Computed values

According to r2SCAN meta-GGA, AlCo3Fe7Mn (Pmm2) has a formation energy per atom of -0.2 eV atom⁻¹.

According to r2SCAN meta-GGA, ScZn2SbO6 (R3) has a formation energy per atom of -2.2 eV atom⁻¹.